We ran DFT-PBEsol on Cr-doped rocksalt AlN with 4.17% of the cation sites substituted (relaxed lattice parameters and positions (zero stress), one Al46Cr2N48 SQS, no configurational averaging) (remark: the same calculation in r2SCAN+rVV10 missed its lab check) and found that its relative energy (wurtzite phase = 0) is 132.4 meV per formula unit.
We ran r²SCAN-D4//ωB97X-D3(BJ) on the gas-phase ion-pair formation e⁻ + SnFCl3 → SnFCl2⁺ + Cl⁻ + e⁻ (remark: not checked against measurements) and found that its thermochemical threshold E_th(0 K) is 9.06 eV.
We ran transition-state theory on HSE06-D3(BJ)//r²SCAN+rVV10 on butanethiol adsorbed on β-Si3N4(0001) surface terminated with 6.0 OH nm⁻² and 6.0 NH nm⁻² (lateral cell area 1.50 nm², under 10 Pa of gas) (remark: not checked against measurements; the slab has a lower form) and found that its base-10 logarithm of the equilibrium fractional coverage of the intact adsorbate at 250 °C, without reactions is -7.6.
When the gas-phase formation of GeH3I and H2 from GeH4 and HI by protonolysis is calculated with transition-state theory with Eckart tunneling on CCSD(T)//ωB97X-D3(BJ) (remark: the same calculation in ωB97M-V missed its lab check on rates; its basis overbinds saddles with such heavy atoms, so the barrier is probably too low), the log₁₀[k_∞(100 °C)/(cm³ molec⁻¹ s⁻¹)] is -36.2, the log₁₀[k_∞(200 °C)/(cm³ molec⁻¹ s⁻¹)] is -31.0, the log₁₀[k_∞(300 °C)/(cm³ molec⁻¹ s⁻¹)] is -27.6 and the log₁₀[k_∞(400 °C)/(cm³ molec⁻¹ s⁻¹)] is -25.1.
When substitutional Ba on the Ti site (Ba_Ti) in anatase titanium dioxide in I41/amd, no. 141 is calculated with DD-RSH-CAM, the nearest-neighbour Ba–O distance, charge state 0 is 2.34 Å, the Ba displacement from the ideal lattice site, charge state 0 is 0.88 Å, the nearest-neighbour Ba–O distance, charge state -2 is 2.29 Å and the Ba displacement from the ideal lattice site, charge state -2 is 0.35 Å.
When the gas-phase reaction HfCl3(NHEt) → HfHCl3 + HN=CHMe is calculated with PBE0-D3(BJ), the imaginary frequency of the transition state (absolute value) is 170 cm⁻¹, the C···H separation in the TS structure for the bond undergoing scission is 1.959 Å, the Hf···N separation in the TS structure for the bond undergoing scission is 2.252 Å and the d_TS(Hf-H), forming bond is 1.871 Å.
When the β-Sn (314) twin GB is calculated with DFT-r2SCAN (remark: this method missed its lab check; r2SCAN puts another bulk phase lower; a lower structure may exist; may depend on the cell's size; sensitive to the k-points), the GB energy is 0.228 J m-2 and the grain-boundary free volume per unit area is 0.30 Å.
When Ru(C2H5)Cp(CO)2 adsorbed on Ru(0001) precovered with 7.5 O per nm² (1.59 nm² cell) is calculated with rev-vdW-DF2 (remark: an adsorbed state may be short-lived), the shortest Ru(adsorbate)–Ru(surface) bond length is 2.85 Å, the minimum bond length from adsorbed-species carbon to surface ruthenium is 2.19 Å, the minimum bond length from adsorbed-species oxygen to surface ruthenium is 2.13 Å, the max. Ru-C bond length (adsorbate) is 2.32 Å, the r_max(C–C), adsorbate-internal bonds is 1.51 Å and the r(C–O) within the adsorbate is 1.25 Å.
We ran DFT (LDA) on wurtzite Al0.67Sc0.33N with Si on 2.08% of the cation sites and C on 2.08% of the anion sites (relaxed lattice parameters and positions (zero stress), one Al31Sc16SiCN47 SQS, no configurational averaging) and found that its v_L along c at constant D is 8.56 km/s.
We ran transition-state theory on ωB97M-V//r²SCAN+rVV10 on the reaction Ru(tmm)(CO)3 → Ru(tmm)(CO)2* + CO (Ru(tmm)(CO)3 = tricarbonyl(trimethylenemethane)ruthenium) at a full inhibitor layer of HCOOH (bound by HCOOH + OH* → CHO2* + H2O; 1.4 per nm²) on methylated amorphous SiO2 (a model of SiOCH), with 2.8 Si-CH3 and 1.4 OH per nm² (1.45 nm² cell, gas at 10 Pa) (remark: not checked against measurements; one patch of a glass that a learned potential made; the slab may have a lower form; with estimated vibrations) and found that its Arrhenius activation energy for desorption of the gaseous product at 250 °C is 0.20 eV and its log10 k in s⁻¹ for the product desorption step at 250 °C is 12.1.
When one Ar atom in hydrogenated amorphous silicon, with 10% H (modelled as H12Si108) is calculated with PBE0-D3(BJ) on r²SCAN+rVV10 geometries (remark: not checked against measurements; a learned potential made the glass), the solution energy at the most stable site (relative to the free gas, negative if bound, median of 5 cells) is 0.05 eV.
When a neutral Mg atom interacting with a neutral Zr atom in vacuum (lowest state found, E(AB) − E(A) − E(B)) is calculated with scalar-relativistic ωB97M-V (remark: not checked against measurements), the interatomic potential energy U(r) at r = 0.2 Å is 9052.5 eV, the interatomic potential energy U(r) at r = 0.25 Å is 5611.1 eV, the interatomic potential energy U(r) at r = 0.3 Å is 3654.8 eV, the interatomic potential energy U(r) at r = 0.35 Å is 2501.6 eV, the interatomic potential energy U(r) at r = 0.4 Å is 1790.0 eV and the interatomic potential energy U(r) at r = 0.45 Å is 1322.9 eV.
When the surface reaction cyclo[CH(O)CHCHCHCH](a) → CHCHCHCH(CH)O(a) on the Mo(111) facet is calculated with rev-vdW-DF2 (remark: not checked against measurements), the reaction energy for separately adsorbed reactants and products is -0.11 eV.
When an O atom (neighbours Ga at 1.87 Å (which has 4 O), Ga at 1.88 Å (4 O), Ga at 2.04 Å (5 O)) in In-Ga-Zn oxide (amorphous, 1:3:2 metal atomic ratio) (defect-free quenched configuration #2) is calculated with DFT-r2SCAN (remark: not checked against measurements; a learned potential made the glass), the initial-state O 1s core-level binding energy shift relative to the O average in the defect-free film is 0.54 eV.
When an isolated pair of neutral B and Br atoms (lowest electronic state found, head-on collision, by centre-of-mass energy) is calculated with scalar-relativistic CCSD(T) (remark: not checked against measurements), the apsis of the collision at 1000 eV is 0.359 Å and the apsis of the collision at 3000 eV is 0.2143 Å.
We ran DFT-r2SCAN on an In atom (bonded to 6 O; 2.97 Å from the defect) at interstitial H (charge -1; as H on metal; nearest metals In at 1.8 Å, In at 2.0 Å, In at 3.0 Å, Ga at 3.0 Å and Zn at 3.2 Å) in In-Ga-Zn oxide (amorphous, 2:1:2 metal atomic ratio) (remark: such values missed their lab check, which had only other elements; a learned potential made the glass; usually not the lowest form at this charge) and found that its C_Q(¹¹⁵In) is 203 MHz and its η (EFG) is 0.75.